crystal  case  functional  remark  quadrupole coupling C_Q of ⁷¹Ga [MHz]
In-Ga-Zn oxide (amorphous, 1:4:1 metal atomic ratio)  Ga atom (bonded to 4 O at 1.82 to 1.86 Å) (the highest in coupling of 3 such), sample 3, generated by quenching, no defect introduced  HSE06 on r²SCAN geometries  such values missed their lab check; a learned potential made the glass  22.0